Computed values

LaScNi2Sn2 (P-3m1, no. 164) was studied in HISS, where its density of electronic states g(E) within roughly 0.2 eV on either side of the Fermi level equals 0.296 states/eV per atom, its Hill-averaged shear modulus GH equals 52.23 GPa, its modulus of elasticity (Hill average) equals 132.5 GPa, its single-crystal elastic constant C11 equals 189.2 GPa, its single-crystal elastic constant C12 equals 85.46 GPa and its single-crystal elastic constant C13 equals 45.52 GPa.
Within DFT (PBEsol), AgPt2Zn (I-4m2, no. 119) is found to have an elastic Debye temperature θD of 232.9 K.
Sc2GaAlN4 (C2/m, no. 12) (under 2 GPa pressure) was studied in DD-r²SCANH, where its calculated lowest direct band-gap energy E_dir equals 2.876 eV.
Within r2SCAN meta-GGA, HfCo2Cu (P4/mmm, no. 123) is found to have a softest optical mode frequency at q = 0 (negative if unstable) of 147.8 cm⁻¹.